First-principles data

Compound  Space group  System  Method  Remark  Result
the gas-phase ligand exchange Rh(C2H4)2Cp + AlH3 → RhH(C2H4)2 + AlH2Cp  -  -  transition-state theory with Eckart tunneling on r²SCAN-D4//ωB97X-D3(BJ)  not checked against measurements  decadic logarithm of the reaction rate constant in cm³ per molecule per second at 100 °C in the high-pressure limit -17.9; decadic logarithm of the reaction rate constant in cm³ per molecule per second at 200 °C in the high-pressure limit -15.9; decadic logarithm of the reaction rate constant in cm³ per molecule per second at 300 °C in the high-pressure limit -15.2; decadic logarithm of the reaction rate constant in cm³ per molecule per second at 400 °C in the high-pressure limit -15.0
a-InZnO (In:Zn = 2:1)  -  H atom (neighbours In at 1.88 Å (which has 4 O), In at 2.00 Å (5 O); nearest O at 2.78 and 2.88 Å) at an O vacancy holding one H (charge +1; as H on metal; the missing O was bonded to 3 In; nearest metals In at 2.0 Å, In at 2.1 Å, In at 2.8 Å, In at 3.3 Å and In at 3.7 Å)  HSE06 on r²SCAN geometries  such values missed their lab check, which had only other elements; a learned potential made the glass  ²H QCC (C_Q) 0.069 MHz; electric-field-gradient (EFG) asymmetry η 0.03
amorphous WO3 with 4.1 OH per nm² (a model of tungsten's native oxide), carrying the product of O-H* + Ru(EtCp)2 → O-Ru(EtCp)* + EtCpH  -  reaction Ru(EtCp)* + H2 → RuH* + EtCpH, supercell area of 1.46 nm²  optB88-vdW//r²SCAN+rVV10  not checked against measurements; a structure isn't fully relaxed; one patch of a glass that a learned potential made; the reference surface relaxed to a lower form  E(adsorbed products) − E(separated reactants) 1.27 eV; desorption energy E<sub>des</sub> of the gas-phase product 1.50 eV
calcium nickel germanide Ca<sub>2</sub>Ni<sub>3</sub>Ge<sub>2</sub>  No. 51  relaxed using the r2SCAN functional, b the shortest axis and a the longest  r²SCAN + spin-orbit coupling  -  ballistic conductance per unit area across the (001) plane 0.137 ×10¹⁵ S/m²; ballistic conductance per unit area across the (100) plane 0.361 ×10¹⁵ S/m²; ballistic conductance per unit area across the (010) plane 0.489 ×10¹⁵ S/m²; ballistic conductance per unit area across the (110) plane 0.481 ×10¹⁵ S/m²; ballistic conductance per unit area across the (101) plane 0.272 ×10¹⁵ S/m²; ballistic conductance per unit area across the (011) plane 0.436 ×10¹⁵ S/m²
gas-phase reaction SbH2Me → SbH2 + Me  -  -  PBE0-D3(BJ)  -  BDE at 298 K 235.1 kJ/mol; entropy of reaction at 298 K and 1 bar 145 J/(mol K)
gas-phase dissociation SiF(NHMe) → Si(NHMe) + F  -  -  ωB97M-V//ωB97X-D3(BJ)  not checked against measurements  energy required to break the bond at T = 0 K 6.39 eV
initially bare cubic TaN(100), after adsorbing 10.4 Cl per nm²  -  reaction HCl(g) → Cl(surface) + 1/2 H2(g), 0.77 nm² cell  RPBE//r²SCAN+rVV10  not checked against measurements; a rebuilt layer, which a real surface needn't reach; r2SCAN+rVV10's magnetism here may be an artefact; the slab may be too thin; the starting surface has a lower form  cumulative average reaction energy up to this coverage, starting from zero -0.99 eV
a-Si<sub>3</sub>N<sub>4</sub> with 4.3 NH<sub>2</sub>/nm² and 4.3 NH/nm²  -  HfCl4 adsorbed on a full inhibitor layer of 2,2,6,6-tetramethyl-3,5-heptanedione (enol) (bound by Hthd + NH2* → C11H19O2* + NH3; 1.7 per nm²), 1.16 nm² supercell, gas pressure 10 Pa  transition-state theory on HSE06-D3(BJ)//r²SCAN+rVV10  not checked against measurements; one patch of a glass that a learned potential made; the slab has a lower form; with estimated vibrations  log10 of the fractional coverage of physisorbed or chemisorbed intact molecules in equilibrium with the gas at 250 °C, not counting reactions -8.7